BSF in P21/m by DD-r2SCANH → calculated widest band gap in the vicinity of the Fermi level 5.374 eV, calculated energy gap between occupied and unoccupied states 5.374 eV
BiInSb2Se6 in Cm, sheet, 1 layer by r2SCAN+D3(BJ) → cleaving energy 0.32 J/m^2
Co5Pt2Pd in I4/mmm, Fe atom occupying a Co lattice site (Fe_Co) (next to 6 Co, 2 Pd and 4 Pt), 1 in 20 by r²SCAN (remark: doubtful: the cells may differ in a second way, such as a distortion that only some of them made, so their differences needn't come from the stated change) → total magnetization of the cell 45.67 μB
InAuSb2 in P3m1 by PBEsol+D3(BJ) → density of states N(E) averaged over approximately EF ± 0.2 eV 0.564 states/eV per atom, Fermi-surface average of vF 6.213 10⁵ m/s